Computed values

Calculations on AlCl3 adsorbed on chlorinated α-Al2O3(0001), with 5.1 terminal Cl and 5.1 bridging OH per nm² (molecularly adsorbed at 0.73 per nm²) with RPBE-D3//r²SCAN+rVV10 (remark: not checked against measurements; counts from the monomer, though the vapour can be largely dimers) yield an E_slab+ads − E_slab − E_ads,free of -0.44 eV.

With r²SCAN+rVV10, we obtain for Mo(NMe2)4 adsorbed on bare θ-TaN(0001), ending in Ta (molecularly adsorbed at 1.12 per nm²) (remark: this method missed its lab check; the program warned about an electronic state; partly dissociated, with a bond stretched by over 18%; the surface is metastable, as it has a lower form; at best metastable, as a reacted form is lower in r2SCAN+rVV10) an E_slab+ads − E_slab − E_ads,free of -4.69 eV.

Calculations on HF on clean Cu(100) (molecularly adsorbed at 0.99 per nm²) with rev-vdW-DF2 (remark: the same calculation in r2SCAN+rVV10 missed its lab check) yield an E_slab+ads − E_slab − E_ads,free of -0.18 eV.

With RPBE-D3//r²SCAN+rVV10, we obtain for PH3 adsorbed on a free monolayer of h-BN (coverage 0.74 per nm², intact) (remark: not checked against measurements) an E_slab+ads − E_slab − E_ads,free of -0.19 eV.

With r²SCAN+rVV10, we obtain for Hf(OMe)4 adsorbed on α-cristobalite SiO2(101) with 4.9 single silanols per nm² (molecularly adsorbed at 0.61 per nm²) (remark: this method missed its lab check; counts from the monomer, though the vapour can be largely dimers) an E_slab+ads − E_slab − E_ads,free of -1.65 eV.

With r²SCAN+rVV10, we obtain for NMe3 adsorbed on bare monoclinic WO3(001) (molecularly adsorbed at 0.92 per nm²) an E_slab+ads − E_slab − E_ads,free of -1.16 eV.

Calculations on EtI adsorbed on Mo(110), with half a layer of O in threefold hollows (2×1) (molecularly adsorbed at 0.89 per nm²) with rev-vdW-DF2 (remark: not checked against measurements) yield an E_slab+ads − E_slab − E_ads,free of -0.88 eV.

Calculations on Ru(EtCp)2 adsorbed on Al-terminated RuAl(100) with RPBE//rev-vdW-DF2 (remark: the same calculation in rev-vdW-DF2 missed its lab check) yield a chemisorption or physisorption energy (negative if bound) of 0.29 eV and an energy of formation from Ru(s), CH₄(g) and H₂(g) of 16.28 eV.

Calculations on SiH2I2 adsorbed on bare Si(100), with buckled dimers (p(2×2)) (coverage 0.85 per nm², intact) with ωB97M-V//r²SCAN+rVV10 (remark: the same calculation in r2SCAN+rVV10 missed its lab check; at best metastable, as a reacted form is lower in r2SCAN+rVV10) yield an E_slab+ads − E_slab − E_ads,free of -0.93 eV.

Calculations on the HCl adsorption complex on O-terminated TiN(111), with the O overlayer continuing the N sublattice at 1 ML and one third of its atoms bonded to H (molecularly adsorbed at 1.08 per nm²) with RPA@PBEsol//r²SCAN+rVV10 (remark: not checked against measurements; an idealized termination) yield an E_slab+ads − E_slab − E_ads,free of -0.34 eV.

Calculations on SiBr₂Cl₂ on the Si-terminated (110) surface of Mo₅Si₃ with rev-vdW-DF2 (remark: this method missed its lab check) yield a chemisorption or physisorption energy (negative if bound) of -0.47 eV and a formation energy relative to HCl(g), SiH₄(g), HBr(g) and H₂(g) of -3.53 eV.

Calculations on BCl₃ on H-precovered Ru(0001) at one monolayer, H in fcc hollows (molecularly adsorbed at 0.99 per nm²) with r²SCAN+rVV10 (remark: not checked against measurements) yield an E_slab+ads − E_slab − E_ads,free of -0.41 eV.